compound	symmetry	system	functional	remark	result
3C-silicon carbide	No. 216	nitrogen in an interstitial position (Nᵢ), net spin 1 μB at charge +2 and 0 μB at charge +1	DD-r²SCAN	the spin is unsure; a lower electronic state was found; such values missed their lab check	vertical emission energy for radiative electron capture at charge state +2 1.50 eV; vertical electron photoionization energy of the defect in charge state +1 2.53 eV; vertical PL energy, valence band hole captured by the defect at q = +1 0.08 eV; vertical absorption energy for exciting a valence band electron to the defect at charge +2 1.10 eV
bixbyite In2O3	Ia-3	C on O's site, net spin 0 μB at charge +6 and 1 μB at charge +5	DFT-HSE06	it has rearranged away from the named sites; one charge is never the lowest (negative U); an unsure charge correction; the host also self-traps holes; such energies were too low in their lab check	vertical PL energy, valence band hole captured by the defect at q = +5 0.87 eV
HZO (HfZrO₄)	No. 7	oxygen self-interstitial (Oᵢ), net spin 1 μB at charge -1 and 0 μB at charge -2	DD-r²SCAN	one charge is never the lowest (negative U); the host also self-traps holes; such values missed their lab check	vertical PL energy, valence band hole captured by the defect at q = -2 0.60 eV; vertical absorption energy for exciting a valence band electron to the defect at charge -1 4.01 eV
wurtzite GaN	P63mc	Li on Ga's site next to Mg on Ga's site, net spin 2 μB at charge +1 and 1 μB at charge 0	DFT-r2SCAN	the same atoms are lower as another defect; the spin is unsure; such energies were too low in their lab check	vertical emission energy for radiative electron capture at charge state +1 1.44 eV; vertical absorption energy for exciting a valence band electron to the defect at charge +1 0.93 eV
α-alumina	No. 167	aluminum-site nickel (Ni_Al), net spin 1 μB at charge 0 and 2 μB at charge -1	DFT-r2SCAN	such energies were too low in their lab check	vertical emission energy for radiative electron capture at charge state 0 4.05 eV; vertical electron photoionization energy of the defect in charge state -1 6.35 eV; vertical PL energy, valence band hole captured by the defect at q = -1 0.80 eV; vertical absorption energy for exciting a valence band electron to the defect at charge 0 3.10 eV
quartz (silica)	No. 154	complex of fluorine in an interstitial position and silicon-site aluminum (Fᵢ–Al_Si), net spin 0 μB at charge 0 and 1 μB at charge -1	HISS	the same atoms are lower as another defect; a lower electronic state was found; such values missed their lab check	vertical emission energy for radiative electron capture at charge state 0 0.60 eV; vertical absorption energy for exciting a valence band electron to the defect at charge 0 8.38 eV
w-aluminum nitride	-	nitrogen self-interstitial (Nᵢ), net spin 1 μB at charge +2 and 2 μB at charge +1	DFT-HSE06	such energies were too low in their lab check	vertical emission energy for radiative electron capture at charge state +2 3.49 eV; vertical absorption energy for exciting a valence band electron to the defect at charge +2 2.10 eV
diamond cubic silicon	-	substitutional technetium (Tc_Si), net spin 2 μB at charge +1 and 1 μB at charge 0	DFT-HSE06	such energies were too low in their lab check	vertical emission energy for radiative electron capture at charge state +1 1.03 eV; vertical absorption energy for exciting a valence band electron to the defect at charge +1 0.11 eV
HfSiO4	I41/amd	La on Hf's site, net spin 2 μB at charge +1 and 1 μB at charge 0	DD-r²SCAN	such values missed their lab check	vertical emission energy for radiative electron capture at charge state +1 5.80 eV; vertical electron photoionization energy of the defect in charge state 0 8.54 eV; vertical absorption energy for exciting a valence band electron to the defect at charge +1 2.79 eV
rutile TiO2	P42/mnm	Ni on Ti's site, net spin 2 μB at charge +2 and 1 μB at charge +1	DD-r²SCAN	the same atoms are lower as another defect; the spin is unsure; one charge is never the lowest (negative U); depends on the cell's size; such values missed their lab check	vertical emission energy for radiative electron capture at charge state +2 1.95 eV
IGZO (InGaZnO₄)	No. 10	complex of a zinc vacancy defect and indium-site tungsten (Vac_Zn–W_In), with its cations ordered, on the In site with 6 O neighbours at a mean 2.19 Å, net spin 1 μB at charge +2 and 0 μB at charge +1	DFT-HSE06	such energies were too low in their lab check	vertical emission energy for radiative electron capture at charge state +2 1.16 eV; vertical absorption energy for exciting a valence band electron to the defect at charge +2 1.86 eV
beta-gallium oxide	-	complex of hydrogen in an interstitial position and gallium-site iron (Hᵢ–Fe_Ga), on the Ga site with 6 O neighbours at a mean 2.00 Å, net spin 5 μB at charge +1 and 4 μB at charge 0, in a metastable form at charge +1	DFT-HSE06	such energies were too low in their lab check	vertical emission energy for radiative electron capture at charge state +1 0.17 eV; vertical electron photoionization energy of the defect in charge state 0 2.16 eV